Simulation summary

YCuGeSe3 (#63) by r2SCAN => Cu–Se nearest-neighbor distance 2.45 Å, Ge–Se nearest-neighbor distance 2.83 Å, Y–Se nearest-neighbor distance 2.86 Å
PuI2Cl6 (C2/c) by r2SCAN+rVV10 => Pu–Cl nearest-neighbor distance 2.48 Å, I–Cl nearest-neighbor distance 2.55 Å
Na3CeBr6 (#5) by r2SCAN+U => Ce–Br nearest-neighbor distance 2.92 Å, Na–Br nearest-neighbor distance 2.94 Å
La2Pt4Sn3As (#115) by r2SCAN => Pt–As nearest-neighbor distance 2.62 Å, Pt–Sn nearest-neighbor distance 2.62 Å, La–Sn nearest-neighbor distance 3.46 Å
Cs2LiNpI6 (R-3m) by r2SCAN+U => Li–I nearest-neighbor distance 2.97 Å, Np–I nearest-neighbor distance 3.10 Å, Cs–I nearest-neighbor distance 4.27 Å
Ni5Ge (#67) by r2SCAN => Ni–Ni nearest-neighbor distance 2.46 Å, Ni–Ge nearest-neighbor distance 2.47 Å
CsRbKH3 (#11) by r2SCAN+rVV10 => K–H nearest-neighbor distance 2.68 Å, Rb–H nearest-neighbor distance 2.88 Å, Cs–H nearest-neighbor distance 3.18 Å
YRh4Sn6 (I-42m) by r2SCAN => Rh–Sn nearest-neighbor distance 2.58 Å, Y–Rh nearest-neighbor distance 3.17 Å
Pu2ClF6 (Immm) by r2SCAN+U => Pu–F nearest-neighbor distance 2.28 Å, Pu–Cl nearest-neighbor distance 2.71 Å
La2Pd5Ag (#139) by r2SCAN => La–Pd nearest-neighbor distance 2.97 Å, Pd–Ag nearest-neighbor distance 2.97 Å, Pd–Pd nearest-neighbor distance 2.97 Å
TlInO2 (R-3m) by r2SCAN => In–O nearest-neighbor distance 2.22 Å, Tl–O nearest-neighbor distance 2.86 Å
La2AlSi (P21/m) by r2SCAN => Al–Si nearest-neighbor distance 2.58 Å, La–Si nearest-neighbor distance 3.20 Å
AuAlSe2 (#5) by r2SCAN+rVV10 => Al–Se nearest-neighbor distance 2.42 Å, Au–Se nearest-neighbor distance 2.44 Å
SrCo3(CO3)4 (#146) by r2SCAN+U => C–O nearest-neighbor distance 1.27 Å, Co–O nearest-neighbor distance 2.04 Å, Sr–O nearest-neighbor distance 2.48 Å
TlCuCr4Se8 (F-43m) by r2SCAN => Cu–Se nearest-neighbor distance 2.47 Å, Cr–Se nearest-neighbor distance 2.53 Å, Tl–Se nearest-neighbor distance 2.62 Å
K2BaSb2O7 (#139) by r2SCAN => Sb–O nearest-neighbor distance 1.88 Å, K–O nearest-neighbor distance 2.65 Å, Ba–O nearest-neighbor distance 2.78 Å
SrPtZn2 (#166) by r2SCAN => Pt–Zn nearest-neighbor distance 2.56 Å, Sr–Zn nearest-neighbor distance 3.16 Å
RbInH4 (#88) by r2SCAN => In–H nearest-neighbor distance 1.77 Å, Rb–H nearest-neighbor distance 2.89 Å
Ba5Sr2Au2 (#164) by r2SCAN => Ba–Au nearest-neighbor distance 3.25 Å, Ba–Sr nearest-neighbor distance 4.45 Å
VNi9Sn2 (#123) by r2SCAN => Ni–Ni nearest-neighbor distance 2.45 Å, V–Ni nearest-neighbor distance 2.45 Å, Ni–Sn nearest-neighbor distance 2.58 Å
Sc2Mg2IrIn6 (P4/mmm) by r2SCAN => Ir–In nearest-neighbor distance 2.74 Å, Sc–In nearest-neighbor distance 3.06 Å, Mg–In nearest-neighbor distance 3.10 Å
LiB2PO6 (C2/c) by r2SCAN => B–O nearest-neighbor distance 1.44 Å, P–O nearest-neighbor distance 1.53 Å, Li–O nearest-neighbor distance 1.93 Å
SrAu3Al2 (#62) by r2SCAN => Au–Al nearest-neighbor distance 2.53 Å, Sr–Au nearest-neighbor distance 3.29 Å
BaNi4Si4 (#87) by r2SCAN => Ni–Si nearest-neighbor distance 2.23 Å, Ba–Si nearest-neighbor distance 3.24 Å
La2RhSn8 (#123) by r2SCAN => Rh–Sn nearest-neighbor distance 2.81 Å, Sn–Sn nearest-neighbor distance 2.97 Å, La–Sn nearest-neighbor distance 3.35 Å
Tl2Cd(TeO3)2 (C2/m) by r2SCAN+rVV10 => Te–O nearest-neighbor distance 1.86 Å, Cd–O nearest-neighbor distance 2.29 Å, Tl–O nearest-neighbor distance 2.52 Å
C24H22Cl2CoN6O2 (P-1) by r2SCAN+rVV10 => N–H nearest-neighbor distance 1.02 Å, C–H nearest-neighbor distance 1.08 Å, C–O nearest-neighbor distance 1.23 Å, C–N nearest-neighbor distance 1.33 Å, C–C nearest-neighbor distance 1.38 Å, Co–N nearest-neighbor distance 2.18 Å
CuZn2Ta2O8 (#15) by r2SCAN => Ta–O nearest-neighbor distance 1.85 Å, Cu–O nearest-neighbor distance 1.91 Å, Zn–O nearest-neighbor distance 1.95 Å
RbLa2Ti2TaO10 (#99) by r2SCAN => Ti–O nearest-neighbor distance 1.68 Å, Ta–O nearest-neighbor distance 1.77 Å, La–O nearest-neighbor distance 2.44 Å, Rb–O nearest-neighbor distance 3.05 Å
LaMn2C3 (#63) by r2SCAN => C–C nearest-neighbor distance 1.41 Å, Mn–C nearest-neighbor distance 1.92 Å, La–C nearest-neighbor distance 2.86 Å
C14H18N3OP (#36) by r2SCAN+rVV10 => H–N nearest-neighbor distance 1.02 Å, C–H nearest-neighbor distance 1.08 Å, C–C nearest-neighbor distance 1.39 Å, C–N nearest-neighbor distance 1.40 Å, P–O nearest-neighbor distance 1.49 Å
C8H18N2O4 (C2/m) by r2SCAN+rVV10 => H–N nearest-neighbor distance 1.06 Å, C–H nearest-neighbor distance 1.09 Å, C–O nearest-neighbor distance 1.26 Å